DFT results

| crystal | symmetry | system | method | calculated E_gap [eV] |
|---|---|---|---|---|
| ZrTiSi2 | P21/m | +1% biaxial strain in the (100) plane | WC | 0.00 |